First-principles data

DFT (r2SCAN) gives La$_3$Bi$_3$Te$_2$ (space group I4/mmm) a volume of 34.6 Å³/atom.